| Crystal | Space group | Case | Theory | Remark | Result |
|---|---|---|---|---|---|
| a-InGaZnO4 model prepared by cooling at 3 K/ps | - | O atom (neighbours Ga at 1.90 Å (which has 4 O), Ga at 1.98 Å (5 O), In at 2.20 Å (5 O), In at 2.23 Å (5 O); 2.24 Å from the defect) at an O vacancy (charge +2; the missing O was bonded to 3 In; nearest metals In at 1.9 Å, In at 2.3 Å, In at 2.3 Å, Ga at 3.0 Å and Ga at 3.5 Å) | HSE06 ΔSCF on r2SCAN geometries | not checked against measurements; a learned potential made the glass; without the cell's charged background, about 0.2 eV higher per unit of positive charge | core-level O 1s binding-energy shift (relative to its element's mean in the defect-free film) 0.91 eV |
| α-quartz silicon(IV) oxide | - | Mg–vacancy complex (MgSi–VO), charge 0, atom: O with 3 Si at 1.77 to 1.82 Å, 1.8 Å from the defect | HSE06 ΔSCF on r2SCAN geometries | such values missed their lab check; an unsure alignment | core-level O 1s binding-energy shift (relative to the perfect crystal) 2.53 eV |
| bare NiSi(010), in the setting Pnma, whose b is the shortest axis | - | O atom (in CO; bonded to C) of reacted Mo(CO)6 (split into C5MoO5 (on Ni and Si) and CO (on Ni)), coverage 0.89 per nm² | PBEsol ΔSCF on r2SCAN+rVV10 geometries | not checked against measurements; the thin slab distorts; the surface is metastable, as it has a lower form; other products may be lower | core-level O 1s binding-energy shift (relative to O bonded to C in gaseous hexacarbonylmolybdenum, after adding the adsorbate-free surface's work function) -2.24 eV |
| HfO2 film on the Ge(001) substrate | - | O atom (bonded to 2 Ge at 1.83 to 1.84 Å and 1 Hf at 2.17 Å; 0.4 Å into the Ge from the interface) in a stack | r2SCAN ΔSCF on HSE06 geometries | atoms' shifts narrowly missed their lab check; one small model of the interface; includes this model's interface dipole | core-level O 1s binding-energy shift (relative to the mean line inside the amorphous HfO2) 1.12 eV |
| bilayer of a-SiO2 on top of a-InGaZnO4 | - | O atom (bonded to 1 H at 0.97 Å, 1 Zn at 2.14 Å and 2 In at 2.24 to 2.34 Å; bonded to the added H; 2.3 Å into the amorphous InGaZnO4 from the interface) at a Ga vacancy with added H (charge +1; spin moment 1 μB; 2.8 Å into the amorphous InGaZnO4 from the interface) in a stack | r2SCAN ΔSCF on HSE06 geometries | atoms' shifts narrowly missed their lab check; one small model of the interface; the mean of any spin-split line; includes a wider rearrangement of the stack | core-level O 1s binding-energy shift (relative to the mean line inside the amorphous InGaZnO4 without the defect) 1.23 eV |
| monoclinic HfO2 | P21/c | Si on Hf's site next to interstitial O, charge -2, on the O site with 3 Hf at 2.04 to 2.14 Å, atom: O with 3 Hf at 2.03 to 2.32 Å and 4 O at 2.42 to 2.63 Å, part of the defect | r2SCAN ΔSCF | such values missed their lab check | core-level O 1s binding-energy shift (relative to the mean over O's sites in the perfect crystal) -1.32 eV; initial-state part of the O 1s shift (relative to the mean over O's sites in the perfect crystal) -1.14 eV; final-state (screening) part of the O 1s shift (relative to the mean over O's sites in the perfect crystal) -0.18 eV |
| amorphous Al2O3 between TiN(001) electrodes with 5.2 more O per nm² | - | added O atom (bonded to 4 Ti at 1.90 to 1.91 Å; 3.2 Å into the electrode from the electrode's outer plane) at interstitial O (3.2 Å into the electrode from the electrode's outer plane) in a stack | LAK ΔSCF on r2SCAN geometries | atoms' shifts narrowly missed their lab check; one small model of the interface; the stack has a lower, rebuilt form; the shift's zero is unsure by a few tenths of an eV; includes this model's interface dipole | core-level O 1s binding-energy shift (relative to the mean line 3 to 5.5 Å from the metal in the amorphous Al2O3 without the defect) -0.52 eV |
| α-aluminum(III) oxide | R-3c | N interstitial (N_{i}), charge +3, atom: O with 1 N at 1.43 Å and 2 Al at 1.94 to 1.97 Å, 1.4 Å from the defect | HSE06 ΔSCF on r2SCAN geometries | such values missed their lab check; metastable, as the same atoms form a lower defect | core-level O 1s binding-energy shift (relative to the perfect crystal) 4.14 eV |
| sinoite (disilicon dinitride oxide) | - | substitutional Bi on the Si site (BiSi), charge +1, atom: O with 1 Si at 1.66 Å and 1 Bi at 1.99 Å, 2.0 Å from the defect | PBEsol ΔSCF on r2SCAN geometries | such values missed their lab check; less sure, as charge may have moved towards the hole | core-level O 1s binding-energy shift (relative to the perfect crystal) 0.23 eV |
| wurtzite zinc monoxide | - | Ga–Sn complex (GaZn–SnZn), charge +1, atom: O with 1 Ga at 1.84 Å and 2 Zn at 2.00 Å, 1.8 Å from the defect | r2SCAN ΔSCF | such values missed their lab check | core-level O 1s binding-energy shift (relative to the perfect crystal) 0.17 eV; initial-state part of the O 1s shift (relative to the perfect crystal) 0.48 eV; final-state (screening) part of the O 1s shift (relative to the perfect crystal) -0.31 eV |
| bare Ir(111) | - | O atom (in C4MoO4; bonded to C; O-C 1.14 Å; one of 2 alike) of reacted Mo(CO)6 (split into C4MoO4 (on Ir) and 2 × CO (on Ir)), coverage 0.98 per nm² | r2SCAN ΔSCF on r2SCAN+rVV10 geometries | not checked against measurements; other products may be lower | core-level O 1s binding-energy shift (relative to O bonded to C in gaseous hexacarbonylmolybdenum, after adding the adsorbate-free surface's work function) -2.25 eV; initial-state part of the O 1s shift (relative to O bonded to C in gaseous hexacarbonylmolybdenum, after adding the adsorbate-free surface's work function) 0.04 eV; final-state (screening) part of the O 1s shift (relative to O bonded to C in gaseous hexacarbonylmolybdenum, after adding the adsorbate-free surface's work function) -2.29 eV |
| amorphous InGaZnO_x (In/Ga/Zn molar ratio 2/1/1) | - | O atom (neighbours Ga at 1.85 Å (which has 5 O), In at 2.08 Å (6 O), In at 2.13 Å (6 O)), quenched structure 2, no defects | r2SCAN ΔSCF | not checked against measurements; a learned potential made the glass | core-level O 1s binding-energy shift (relative to its element's mean in the defect-free film) -0.74 eV |
| (010)-oriented monoclinic HfO2 between two (001)-oriented TiN electrodes | - | O atom (bonded to 3 Hf at 2.01 to 2.25 Å; 2.8 Å from the defect's centre; 3.0 Å into the monoclinic HfO2(010) from the electrode's outer plane) at a Ti vacancy (in the electrode's outer plane) in a stack | LAK ΔSCF on r2SCAN geometries | atoms' shifts narrowly missed their lab check; one small model of the interface; the stack has a lower, rebuilt form | core-level O 1s binding-energy shift (relative to the same atom without the defect) -0.08 eV |
| bare MgO(100) | - | O atom (bonded to Mo, and to Mg of the surface; O-Mo 1.71 Å, O-surface Mg 2.18 Å) of intact adsorbed MoO2Cl2, coverage 0.71 per nm² | PBEsol ΔSCF on r2SCAN+rVV10 geometries | not checked against measurements; a bond of the surface opens; less sure, as electrons probably drifted into a level that the hole pulls down | core-level O 1s binding-energy shift (relative to O bonded to Mo in gaseous MoO2Cl2) -2.63 eV |
| SiO2 on Si(001) | - | O atom (bonded to 2 Si at 1.63 Å with an angle of 163°; 3.3 Å from the defect's centre; 2.2 Å into the amorphous SiO2 from the interface) at a Si dangling bond (backed by three Si) with added F (charge 0; at the interface) in a stack | r2SCAN ΔSCF on HSE06 geometries | atoms' shifts narrowly missed their lab check; one small model of the interface | core-level O 1s binding-energy shift (relative to the mean line inside the amorphous SiO2 without the defect) -0.14 eV |
| Al-doped HfO2/SiO2 on Si(001) | - | O atom (bonded to 2 Si at 1.64 to 1.65 Å with an angle of 144°; 1.6 Å from the defect's centre; at the Si/SiO2 interface at the channel's lower face) at a Si dangling bond (backed by two Si and one O) (charge 0; spin moment 1 μB; 0.5 Å into the Si from the Si/SiO2 interface at the channel's lower face) in a stack | r2SCAN ΔSCF on HSE06 geometries | atoms' shifts narrowly missed their lab check; one small model of the interface; the mean of any spin-split line | core-level O 1s binding-energy shift (relative to the same atom without the defect) -0.09 eV |